K₃LuV₂O₈ in P3̄m1, n-type carriers by r²SCAN+SOC → peak τ-scaled power factor σS²/τ at room temperature 9.4 ×10¹⁰ W/(m K² s), peak τ-scaled power factor σS²/τ at 600 K 21 ×10¹⁰ W/(m K² s), peak τ-scaled power factor σS²/τ at 900 K 26 ×10¹⁰ W/(m K² s)